First-principles data

orthorhombic ordered Au7In0.5Al0.5 (Amm2, no. 38); DFT-r2SCAN; Fermi-level DOS projected onto Au 5d orbitals (per eV per Au atom): 0.090; Fermi-level DOS projected onto In 5s orbitals (per eV per In atom): 0.11; Fermi-level DOS projected onto In 5p orbitals (per eV per In atom): 0.40; Fermi-level DOS projected onto Al 3p orbitals (per eV per Al atom): 0.40
orthorhombic Y3Pt4Al4 (Immm, no. 71); DFT-r2SCAN; Fermi-level DOS projected onto Y 4d orbitals (per eV per Y atom): 0.91; Fermi-level DOS projected onto Pt 5d orbitals (per eV per Pt atom): 0.19; Fermi-level DOS projected onto Al 3p orbitals (per eV per Al atom): 0.43
La2Mg4NiAg (Amm2); DFT-r2SCAN; Fermi-level DOS projected onto La 5d orbitals (per eV per La atom): 0.98; Fermi-level DOS projected onto La 4f orbitals (per eV per La atom): 0.080; Fermi-level DOS projected onto Ni 3d orbitals (per eV per Ni atom): 0.31; Fermi-level DOS projected onto Ag 4d orbitals (per eV per Ag atom): 0.026
monoclinic Sc3Zn7Ga4 (C2/m, no. 12); DFT-r2SCAN; Fermi-level DOS projected onto Sc 3d orbitals (per eV per Sc atom): 0.76; Fermi-level DOS projected onto Zn 3d orbitals (per eV per Zn atom): 0.011; Fermi-level DOS projected onto Ga 4s orbitals (per eV per Ga atom): 0.020; Fermi-level DOS projected onto Ga 4p orbitals (per eV per Ga atom): 0.21
Cu7Si (Fm-3m); DFT-r2SCAN; Fermi-level DOS projected onto Cu 3d orbitals (per eV per Cu atom): 0.078; Fermi-level DOS projected onto Si 3p orbitals (per eV per Si atom): 0.40
trigonal CaRh2P2 (P-3m1, no. 164); DFT-r2SCAN; Fermi-level DOS projected onto Ca 3d orbitals (per eV per Ca atom): 0.28; Fermi-level DOS projected onto Rh 4d orbitals (per eV per Rh atom): 0.64; Fermi-level DOS projected onto P 3p orbitals (per eV per P atom): 0.41
tetragonal ordered NiGa0.8Al0.2 (P4/mmm, no. 123); DFT-r2SCAN; Fermi-level DOS projected onto Ni 3d orbitals (per eV per Ni atom): 0.48; Fermi-level DOS projected onto Ga 4s orbitals (per eV per Ga atom): 0.048; Fermi-level DOS projected onto Ga 4p orbitals (per eV per Ga atom): 0.23; Fermi-level DOS projected onto Al 3p orbitals (per eV per Al atom): 0.22
orthorhombic cobalt diphosphide (CoP2) (Pnnm, no. 58); DFT-r2SCAN; Fermi-level DOS projected onto Co 3d orbitals (per eV per Co atom): 0.45; Fermi-level DOS projected onto P 3p orbitals (per eV per P atom): 0.17
orthorhombic Rh2ZnGa (Pmma, no. 51); DFT-r2SCAN; Fermi-level DOS projected onto Rh 4d orbitals (per eV per Rh atom): 0.43; Fermi-level DOS projected onto Zn 3d orbitals (per eV per Zn atom): 0.015; Fermi-level DOS projected onto Ga 4s orbitals (per eV per Ga atom): 0.016; Fermi-level DOS projected onto Ga 4p orbitals (per eV per Ga atom): 0.12
Cs2CuCrSe4 (Fddd); r²SCAN+rVV10; Fermi-level DOS projected onto Cu 3d orbitals (per eV per Cu atom): 0.26; Fermi-level DOS projected onto Cr 3d orbitals (per eV per Cr atom): 1.50; Fermi-level DOS projected onto Se 4p orbitals (per eV per Se atom): 0.53
Rb3TlCe3Se8 (R-3m); r²SCAN+rVV10; Fermi-level DOS projected onto Tl 6s orbitals (per eV per Tl atom): 0.31; Fermi-level DOS projected onto Tl 6p orbitals (per eV per Tl atom): 0.012; Fermi-level DOS projected onto Ce 5d orbitals (per eV per Ce atom): 0.073; Fermi-level DOS projected onto Ce 4f orbitals (per eV per Ce atom): 5.17; Fermi-level DOS projected onto Se 4p orbitals (per eV per Se atom): 0.051
monoclinic ZrTi2Nb2 (P2/c, no. 13); DFT-r2SCAN; Fermi-level DOS projected onto Zr 4d orbitals (per eV per Zr atom): 0.99; Fermi-level DOS projected onto Ti 3d orbitals (per eV per Ti atom): 1.43; Fermi-level DOS projected onto Nb 4d orbitals (per eV per Nb atom): 0.90
tetragonal ordered Sr0.25Ca0.75Zn (P4/mmm, no. 123); DFT-r2SCAN; Fermi-level DOS projected onto Sr 4d orbitals (per eV per Sr atom): 0.84; Fermi-level DOS projected onto Ca 3d orbitals (per eV per Ca atom): 0.61; Fermi-level DOS projected onto Zn 3d orbitals (per eV per Zn atom): 0.005
Mg2WB6 (P6/mmm); DFT-r2SCAN; Fermi-level DOS projected onto W 5d orbitals (per eV per W atom): 0.71; Fermi-level DOS projected onto B 2p orbitals (per eV per B atom): 0.098
KZr2Se6 (Immm); r²SCAN+rVV10; Fermi-level DOS projected onto Zr 4d orbitals (per eV per Zr atom): 0.042; Fermi-level DOS projected onto Se 4p orbitals (per eV per Se atom): 0.086
monoclinic Ag3Sn4 (C2/m, no. 12); DFT-r2SCAN; Fermi-level DOS projected onto Ag 4d orbitals (per eV per Ag atom): 0.072; Fermi-level DOS projected onto Sn 5s orbitals (per eV per Sn atom): 0.092; Fermi-level DOS projected onto Sn 5p orbitals (per eV per Sn atom): 0.51
monoclinic Cu3Au2Si (Cm, no. 8); DFT-r2SCAN; Fermi-level DOS projected onto Cu 3d orbitals (per eV per Cu atom): 0.093; Fermi-level DOS projected onto Au 5d orbitals (per eV per Au atom): 0.095; Fermi-level DOS projected onto Si 3p orbitals (per eV per Si atom): 0.47
NiRh2Pt9 (P4/mmm); DFT-r2SCAN; Fermi-level DOS projected onto Ni 3d orbitals (per eV per Ni atom): 1.45; Fermi-level DOS projected onto Rh 4d orbitals (per eV per Rh atom): 1.50; Fermi-level DOS projected onto Pt 5d orbitals (per eV per Pt atom): 1.00
cubic Hf3V3N (Fd-3m, no. 227); DFT-r2SCAN; Fermi-level DOS projected onto Hf 5d orbitals (per eV per Hf atom): 0.55; Fermi-level DOS projected onto V 3d orbitals (per eV per V atom): 1.05; Fermi-level DOS projected onto N 2p orbitals (per eV per N atom): 0.056
TbNiAl4 (Cmcm); DFT-r2SCAN; Fermi-level DOS projected onto Tb 5d orbitals (per eV per Tb atom): 0.52; Fermi-level DOS projected onto Ni 3d orbitals (per eV per Ni atom): 0.28; Fermi-level DOS projected onto Al 3p orbitals (per eV per Al atom): 0.22
orthorhombic AgCrO4 (Cmcm, no. 63); DFT-r2SCAN; Fermi-level DOS projected onto Ag 4d orbitals (per eV per Ag atom): 0.15; Fermi-level DOS projected onto Cr 3d orbitals (per eV per Cr atom): 0.038; Fermi-level DOS projected onto O 2p orbitals (per eV per O atom): 0.051
rhombohedral Y4Ag3In (R-3m, no. 166); DFT-r2SCAN; Fermi-level DOS projected onto Y 4d orbitals (per eV per Y atom): 0.94; Fermi-level DOS projected onto Ag 4d orbitals (per eV per Ag atom): 0.068; Fermi-level DOS projected onto In 5s orbitals (per eV per In atom): 0.021; Fermi-level DOS projected onto In 5p orbitals (per eV per In atom): 0.53
shandite-type Pd3Tl2S2; DFT-r2SCAN; Fermi-level DOS projected onto Pd 4d orbitals (per eV per Pd atom): 0.49; Fermi-level DOS projected onto Tl 6s orbitals (per eV per Tl atom): 0.24; Fermi-level DOS projected onto Tl 6p orbitals (per eV per Tl atom): 0.16; Fermi-level DOS projected onto S 3p orbitals (per eV per S atom): 0.47
tetragonal SrAu2In2 (I4/mmm, no. 139); DFT-r2SCAN; Fermi-level DOS projected onto Sr 4d orbitals (per eV per Sr atom): 0.52; Fermi-level DOS projected onto Au 5d orbitals (per eV per Au atom): 0.11; Fermi-level DOS projected onto In 5s orbitals (per eV per In atom): 0.060; Fermi-level DOS projected onto In 5p orbitals (per eV per In atom): 0.59
monoclinic TaNbAu (P21/m, no. 11); DFT-r2SCAN; Fermi-level DOS projected onto Ta 5d orbitals (per eV per Ta atom): 0.65; Fermi-level DOS projected onto Nb 4d orbitals (per eV per Nb atom): 0.92; Fermi-level DOS projected onto Au 5d orbitals (per eV per Au atom): 0.17
SrAmHfTiO6 (F-43m); r²SCAN+U; Fermi-level DOS projected onto Sr 4d orbitals (per eV per Sr atom): 0.001; Fermi-level DOS projected onto Am 6d orbitals (per eV per Am atom): 0.006; Fermi-level DOS projected onto Am 5f orbitals (per eV per Am atom): 0.57; Fermi-level DOS projected onto Hf 5d orbitals (per eV per Hf atom): 0.007; Fermi-level DOS projected onto Ti 3d orbitals (per eV per Ti atom): 0.023; Fermi-level DOS projected onto O 2p orbitals (per eV per O atom): 0.007
orthorhombic Y5Mg13Cu5 (Cmcm, no. 63); DFT-r2SCAN; Fermi-level DOS projected onto Y 4d orbitals (per eV per Y atom): 1.22; Fermi-level DOS projected onto Cu 3d orbitals (per eV per Cu atom): 0.071
tetragonal Zr4RhIr (I422, no. 97); DFT-r2SCAN; Fermi-level DOS projected onto Zr 4d orbitals (per eV per Zr atom): 1.26; Fermi-level DOS projected onto Rh 4d orbitals (per eV per Rh atom): 0.44; Fermi-level DOS projected onto Ir 5d orbitals (per eV per Ir atom): 0.45
Cr21Fe2C6 (Fm-3m); DFT-r2SCAN; Fermi-level DOS projected onto Cr 3d orbitals (per eV per Cr atom): 0.76; Fermi-level DOS projected onto Fe 3d orbitals (per eV per Fe atom): 0.26; Fermi-level DOS projected onto C 2p orbitals (per eV per C atom): 0.058
monoclinic Ho2Fe2Si2C (C2/m, no. 12); DFT-r2SCAN; Fermi-level DOS projected onto Ho 5d orbitals (per eV per Ho atom): 0.32; Fermi-level DOS projected onto Fe 3d orbitals (per eV per Fe atom): 0.56; Fermi-level DOS projected onto Si 3p orbitals (per eV per Si atom): 0.14; Fermi-level DOS projected onto C 2p orbitals (per eV per C atom): 0.089
Ni9IrZn2 (P4/mmm); DFT-r2SCAN; Fermi-level DOS projected onto Ni 3d orbitals (per eV per Ni atom): 0.79; Fermi-level DOS projected onto Ir 5d orbitals (per eV per Ir atom): 0.95; Fermi-level DOS projected onto Zn 3d orbitals (per eV per Zn atom): 0.015
monoclinic Ba2UNbO6 (C2/m, no. 12); r²SCAN+U; Fermi-level DOS projected onto Ba 5d orbitals (per eV per Ba atom): 0.070; Fermi-level DOS projected onto U 6d orbitals (per eV per U atom): 0.19; Fermi-level DOS projected onto U 5f orbitals (per eV per U atom): 0.55; Fermi-level DOS projected onto Nb 4d orbitals (per eV per Nb atom): 1.47; Fermi-level DOS projected onto O 2p orbitals (per eV per O atom): 0.046